DFT results

DFT-r2SCAN predicts that an O atom (bonded to 3 Zn; 3.50 Å from the defect) at an O vacancy with one H 3.7 Å away (charge -1; as H on metal; the missing O was bonded to 4 Zn; the metals nearest to the vacant site are Zn at 1.3 Å, Zn at 1.7 Å, Zn at 1.7 Å, Zn at 2.8 Å and In at 3.3 Å) in non-crystalline In-Zn oxide of metal composition In:Zn = 1:3 (remark: such values missed their lab check; a learned potential made the glass; it may ionize in a larger cell; metals trap two of the electrons, and in HSE06 such forms are almost never as stable as charge +1; includes a lasting rearrangement of the glass) has a ¹⁷O quadrupolar coupling constant C_Q of 4.37 MHz and a η (EFG) of 0.61. HSE06 on r2SCAN geometries predicts that an O atom (bonded to 1 In and 3 Zn at 1.90 to 2.19 Å) in In-Ga-Zn oxide (amorphous, 5:1:3 metal atomic ratio) (melt-quench model no. 6, without defects) (remark: such values missed their lab check; a learned potential made the glass) has a ¹⁷O quadrupolar coupling constant C_Q of 0.86 MHz. LAK on r2SCAN geometries gives an O atom (bonded to 2 In and 1 Ga; 3.89 Å from the defect) at an O vacancy (charge 0; the missing O was bonded to 3 Ga; nearest metals Ga at 1.5 Å, In at 2.2 Å, Ga at 2.8 Å, Ga at 2.9 Å and Ga at 3.4 Å) in non-crystalline In-Ga oxide of metal composition In:Ga = 1:2 (remark: such values missed their lab check; a learned potential made the glass) a ¹⁷O quadrupolar coupling constant C_Q of 5.52 MHz. DFT-r2SCAN predicts that an O atom (bonded to 4 In; to 4 In and 1 Ga without the defect; 3.59 Å from the defect) at interstitial H (charge +1; as a hydroxyl; nearest metals In at 2.5 Å, In at 2.5 Å, In at 2.6 Å, In at 2.9 Å and Ga at 3.0 Å) in non-crystalline In-Ga oxide of metal composition In:Ga = 2:1 (remark: such values missed their lab check; a learned potential made the glass; the sign means little, as η is near 1) has a ¹⁷O quadrupolar coupling constant C_Q of 1.68 MHz and a η (EFG) of 0.92. LAK on r2SCAN geometries gives an O atom (bonded to 3 Ga; 2.44 Å from the defect) at an O vacancy (charge 0; the missing O was bonded to 1 Ga and 3 Zn; nearest metals Zn at 1.2 Å, Ga at 1.4 Å, Zn at 3.0 Å, Zn at 3.2 Å and Ga at 3.2 Å) in In-Ga-Zn oxide (amorphous, 1:3:2 metal atomic ratio) (remark: such values missed their lab check; a learned potential made the glass; includes a lasting rearrangement of the glass) a ¹⁷O quadrupolar coupling constant C_Q of 4.29 MHz. HSE06 on r2SCAN geometries gives an O atom (bonded to 2 Ga and 1 Zn at 1.84 to 2.03 Å) in non-crystalline Ga-Zn oxide of metal composition Ga:Zn = 5:1 (melt-quench model no. 7, without defects) (remark: such values missed their lab check; a learned potential made the glass) a ¹⁷O quadrupolar coupling constant C_Q of -5.66 MHz. HSE06 on r2SCAN geometries gives an O atom (bonded to 3 Ga; 3.88 Å from the defect) at interstitial H (charge +1; as a hydroxyl; nearest metals Ga at 2.3 Å, Ga at 2.4 Å, Ga at 2.7 Å, Ga at 2.7 Å and Ga at 3.0 Å) in amorphous Ga2O3 (remark: such values missed their lab check; a learned potential made the glass) a ¹⁷O quadrupolar coupling constant C_Q of 5.88 MHz. HSE06 on r2SCAN geometries predicts that an O atom (bonded to 2 In and 1 Zn at 1.99 to 2.05 Å) in In-Ga-Zn oxide (amorphous, 2:3:1 metal atomic ratio) (melt-quench model no. 4, without defects) (remark: such values missed their lab check; a learned potential made the glass) has a ¹⁷O quadrupolar coupling constant C_Q of 6.17 MHz. DFT-r2SCAN gives an O atom (bonded to 1 In and 3 Zn; 2.91 Å from the defect) at an O vacancy holding one H (charge -1; as H on metal; the missing O was bonded to 1 In and 3 Zn; nearest metals Zn at 1.6 Å, Zn at 1.9 Å, In at 2.1 Å, Zn at 2.5 Å and Zn at 3.1 Å) in non-crystalline In-Zn oxide of metal composition In:Zn = 1:5 (remark: such values missed their lab check; a learned potential made the glass; it may ionize in a larger cell; metals trap two of the electrons, and in HSE06 such forms are almost never as stable as charge +1) a ¹⁷O quadrupolar coupling constant C_Q of 2.69 MHz and a η (EFG) of 0.48. HSE06 on r2SCAN geometries gives an O atom (bonded to 3 In; 2.89 Å from the defect) at an O vacancy holding one H (charge -1; as H on metal; the missing O was bonded to 1 In, 1 Ga and 1 Zn; nearest metals Ga at 1.5 Å, In at 1.8 Å, Zn at 2.1 Å, In at 3.6 Å and In at 3.6 Å) in In-Ga-Zn oxide (amorphous, 2:1:1 metal atomic ratio) (remark: such values missed their lab check; a learned potential made the glass; it may ionize in a larger cell; metals trap two of the electrons, and in HSE06 such forms are almost never as stable as charge +1) a ¹⁷O quadrupolar coupling constant C_Q of 4.89 MHz. DFT-r2SCAN gives an O atom (bonded to 3 In; to 4 In without the defect; 3.98 Å from the defect) at interstitial H (charge -1; as a hydroxyl; nearest metals In at 2.6 Å, In at 2.7 Å, In at 2.7 Å, In at 3.0 Å and In at 3.1 Å) in non-crystalline In-Zn oxide of metal composition In:Zn = 5:1 (remark: such values missed their lab check; a learned potential made the glass; it may ionize in a larger cell; metals trap two of the electrons, and in HSE06 such forms are almost never as stable as charge +1; includes a lasting rearrangement of the glass) a ¹⁷O quadrupolar coupling constant C_Q of -2.81 MHz and a η (EFG) of 0.77. HSE06 on r2SCAN geometries gives an O atom (bonded to 1 Ga and 3 Zn at 1.90 to 2.03 Å) in non-crystalline Ga-Zn oxide of metal composition Ga:Zn = 1:1 (melt-quench model no. 7, without defects) (remark: such values missed their lab check; a learned potential made the glass) a ¹⁷O quadrupolar coupling constant C_Q of -2.62 MHz. HSE06 on r2SCAN geometries gives an O atom (bonded to 2 In and 1 Ga at 1.87 to 2.13 Å) in In-Ga-Zn oxide (amorphous, 3:2:1 metal atomic ratio) (melt-quench model no. 3, without defects) (remark: such values missed their lab check; a learned potential made the glass) a ¹⁷O quadrupolar coupling constant C_Q of 6.26 MHz. HSE06 on r2SCAN geometries gives an O atom (bonded to 1 In and 3 Zn at 1.94 to 2.13 Å) in amorphous In-Ga-Zn oxide (In:Ga:Zn = 2:1:3) (defect-free, quenched sample 6) (remark: such values missed their lab check; a learned potential made the glass) a ¹⁷O quadrupolar coupling constant C_Q of 1.55 MHz. DFT-r2SCAN predicts that an O atom (bonded to 1 Ga and 3 Zn; 3.88 Å from the defect) at an O vacancy holding two H (charge +2; as one H on metal and a hydroxyl; the missing O was bonded to 2 Ga and 1 Zn; nearest metals Ga at 1.9 Å, Ga at 1.9 Å, Ga at 2.9 Å, Zn at 3.0 Å and Zn at 3.3 Å) in non-crystalline Ga-Zn oxide of metal composition Ga:Zn = 1:2 (remark: such values missed their lab check; a learned potential made the glass) has a ¹⁷O quadrupolar coupling constant C_Q of 2.18 MHz and a η (EFG) of 0.74. DFT-r2SCAN gives an O atom (neighbours Zn at 1.99 Å (which has 4 O), Zn at 2.01 Å (4 O), Zn at 2.01 Å (4 O), In at 2.08 Å (4 O); 2.63 Å from the defect) at an O vacancy (charge 0; the missing O was bonded to 2 In and 1 Zn; nearest metals In at 1.6 Å, Zn at 1.6 Å, In at 2.1 Å, Zn at 2.9 Å and Zn at 3.2 Å) in non-crystalline In-Zn oxide of metal composition In:Zn = 1:2 (remark: such values missed their lab check; a learned potential made the glass) a ¹⁷O quadrupolar coupling constant C_Q of 2.26 MHz and a η (EFG) of 0.74. HSE06 on r2SCAN geometries predicts that an O atom (bonded to 3 In and 1 Zn; 3.31 Å from the defect) at interstitial H (charge -1; as H on metal; nearest metals Zn at 1.6 Å, In at 1.9 Å, Ga at 3.4 Å, Zn at 3.5 Å and Zn at 3.5 Å) in In-Ga-Zn oxide (amorphous, 2:1:2 metal atomic ratio) (remark: such values missed their lab check; a learned potential made the glass; usually not the lowest form at this charge) has a ¹⁷O quadrupolar coupling constant C_Q of -2.89 MHz. LAK on r2SCAN geometries predicts that an O atom (bonded to 3 In; to 4 In without the defect; 2.66 Å from the defect) at an O vacancy holding one H (charge -1; as H on metal; the missing O was bonded to 3 In and 1 Ga; nearest metals In at 1.9 Å, In at 2.0 Å, Ga at 2.1 Å, In at 2.7 Å and Ga at 3.7 Å) in non-crystalline In-Ga oxide of metal composition In:Ga = 3:1 (remark: such values missed their lab check; a learned potential made the glass; it may ionize in a larger cell; metals trap two of the electrons, and in HSE06 such forms are almost never as stable as charge +1) has a ¹⁷O quadrupolar coupling constant C_Q of 6.21 MHz. DFT-r2SCAN gives an O atom (bonded to 2 Ga and 1 Zn at 1.84 to 1.93 Å) in non-crystalline Ga-Zn oxide of metal composition Ga:Zn = 2:1 (melt-quench model no. 8, without defects) (remark: such values missed their lab check; a learned potential made the glass) a ¹⁷O quadrupolar coupling constant C_Q of 5.28 MHz and a η (EFG) of 0.73. HSE06 on r2SCAN geometries predicts that an O atom (bonded to 4 In; 3.12 Å from the defect) at interstitial H (charge -1; as a hydroxyl; nearest metals Zn at 2.4 Å, In at 2.5 Å, Zn at 2.7 Å, In at 2.8 Å and In at 3.0 Å) in amorphous In-Ga-Zn oxide (In:Ga:Zn = 4:1:1) (remark: such values missed their lab check; a learned potential made the glass; it may ionize in a larger cell; metals trap two of the electrons, and in HSE06 such forms are almost never as stable as charge +1; the sign means little, as η is near 1) has a ¹⁷O quadrupolar coupling constant C_Q of 1.93 MHz. HSE06 on r2SCAN geometries gives an O atom (bonded to 2 In and 2 Zn; 2.29 Å from the defect) at an O vacancy (charge +2; the missing O was bonded to 4 Zn; nearest metals Zn at 2.3 Å, Zn at 2.4 Å, Zn at 2.4 Å, Zn at 3.3 Å and Zn at 3.4 Å) in amorphous InGaZnO4 (remark: such values missed their lab check; a learned potential made the glass) a ¹⁷O quadrupolar coupling constant C_Q of -3.40 MHz. LAK on r2SCAN geometries predicts that an O atom (bonded to 3 In; 3.84 Å from the defect) at interstitial H (charge -1; as H on metal; nearest metals Zn at 1.7 Å, In at 1.9 Å, In at 2.7 Å, In at 3.1 Å and In at 3.2 Å) in non-crystalline In-Zn oxide of metal composition In:Zn = 2:1 (remark: such values missed their lab check; a learned potential made the glass; usually not the lowest form at this charge) has a ¹⁷O quadrupolar coupling constant C_Q of 4.65 MHz. LAK on r2SCAN geometries predicts that an O atom (bonded to 1 In and 2 Ga; 3.34 Å from the defect) at interstitial H (charge +1; as a hydroxyl; nearest metals Ga at 2.3 Å, In at 2.4 Å, Ga at 2.5 Å, In at 2.7 Å and Ga at 2.8 Å) in non-crystalline In-Ga oxide of metal composition In:Ga = 1:5 (remark: such values missed their lab check; a learned potential made the glass) has a ¹⁷O quadrupolar coupling constant C_Q of 3.68 MHz. LAK on r2SCAN geometries predicts that an O atom (neighbours In at 2.09 Å (which has 4 O), In at 2.10 Å (5 O), Ga at 2.10 Å (5 O), In at 2.15 Å (6 O); 2.67 Å from the defect) at an O vacancy with one H 2.2 Å away (charge -1; as H on metal; the missing O was bonded to 4 In; the metals nearest to the vacant site are In at 1.8 Å, In at 2.0 Å, In at 2.4 Å, In at 2.6 Å and In at 3.7 Å) in In-Ga-Zn oxide (amorphous, 3:1:1 metal atomic ratio) (remark: such values missed their lab check; a learned potential made the glass; it may ionize in a larger cell; metals trap two of the electrons, and in HSE06 such forms are almost never as stable as charge +1) has a ¹⁷O quadrupolar coupling constant C_Q of -1.54 MHz and a η (EFG) of 0.54. DFT-r2SCAN predicts that an O atom (bonded to 1 Ga and 3 Zn; 3.32 Å from the defect) at interstitial H (charge -1; as a hydroxyl; nearest metals Zn at 2.2 Å, Zn at 2.3 Å, Zn at 2.3 Å, Zn at 2.4 Å and Zn at 2.5 Å) in non-crystalline Ga-Zn oxide of metal composition Ga:Zn = 1:5 (remark: such values missed their lab check; a learned potential made the glass; it may ionize in a larger cell; metals trap two of the electrons, and in HSE06 such forms are almost never as stable as charge +1) has a ¹⁷O quadrupolar coupling constant C_Q of 3.26 MHz and a η (EFG) of 0.83. HSE06 on r2SCAN geometries predicts that an O atom (bonded to 3 In at 2.07 to 2.11 Å) in non-crystalline In-Ga oxide of metal composition In:Ga = 1:1 (melt-quench model no. 7, without defects) (remark: such values missed their lab check; a learned potential made the glass) has a ¹⁷O quadrupolar coupling constant C_Q of 4.49 MHz. HSE06 on r2SCAN geometries gives an O atom (bonded to 1 In, 1 Ga and 2 Zn at 1.86 to 2.39 Å) in amorphous In-Ga-Zn oxide (In:Ga:Zn = 1:1:2) (defect-free, quenched sample 7) (remark: such values missed their lab check; a learned potential made the glass) a ¹⁷O quadrupolar coupling constant C_Q of 2.73 MHz. DFT-r2SCAN predicts that an O atom (bonded to 2 In and 1 Ga at 1.85 to 2.10 Å) in In-Ga-Zn oxide (amorphous, 5:1:6 metal atomic ratio) (melt-quench model no. 7, without defects) (remark: such values missed their lab check; a learned potential made the glass) has a ¹⁷O quadrupolar coupling constant C_Q of 5.79 MHz and a η (EFG) of 0.26. LAK on r2SCAN geometries gives an O atom (bonded to 2 Ga and 1 Zn; 2.79 Å from the defect) at interstitial H (charge -1; as a hydroxyl; nearest metals Zn at 2.5 Å, Ga at 2.5 Å, Zn at 2.5 Å, Ga at 2.7 Å and Zn at 3.0 Å) in In-Ga-Zn oxide (amorphous, 1:3:6 metal atomic ratio) (remark: such values missed their lab check; a learned potential made the glass; metals trap two of the electrons, and in HSE06 such forms are almost never as stable as charge +1; includes a lasting rearrangement of the glass) a ¹⁷O quadrupolar coupling constant C_Q of 3.69 MHz.